Computed values

the third transition state in the aqueous cleavage of the Sn-O bond of Sn(OH)3-OSi(OH)3 (a cluster model of a silicate of Sn) by HF2⁻, 3 further explicit waters, etchant at 1 mol/L, a path on which the metal first binds the new group; at this point: Sn-O breaks by B3LYP-D4/C-PCM => Sn(central)–O(leaving) bond length 3.029 Å, imaginary frequency magnitude 58 cm⁻¹
third transition state in the aqueous cleavage of the Sn-O bond of Sn(OH)3-OSn(OH)2CH3 (a cluster model of a tin-oxo resist) by HF2⁻, 3 further explicit waters, etchant at 1 mol/L, a path on which the metal first binds the new group; at this point: Sn-O breaks by B3LYP-D4/C-PCM => Sn(central)–O(leaving) bond length 3.081 Å, imaginary frequency magnitude 69 cm⁻¹